Calculations on the (100) facet of monoclinic PdAuAg (space group #5) (4.6-Å-thick slab) with HSE06 yield a calculated band gap of 0.00 eV.

With AM05, we obtain for the point defect Ir_Ru in B20 RuGe (1-in-16 replacement) (remark: doubtful: it includes the strain energy of another functional's geometry) a substitution energy of 0.27 eV.